Simulation summary

According to HSE03, a two-dimensional crystal of CuCl2 (+2.4% uniaxial strain in its plane, at right angles to a shortest lattice vector) (remark: doubtful: this k-mesh is coarse for a metal) has a conduction band minimum below the vacuum level of 5.6 eV.